First-principles data

[GGA-PBEsol] Sn2SSe(100) surface [No. 31], 4.1 Å film: mean distance to the nearest neighbour = 2.664 Å, distance between the film's outermost nuclei = 3.272 Å, shortest distance between two atoms = 2.635 Å
[GGA-PBEsol] Ti2NbN3(110) surface [No. 139], 8.6 Å film: mean distance to the nearest neighbour = 2.065 Å, distance between the film's outermost nuclei = 6.872 Å, shortest distance between two atoms = 1.991 Å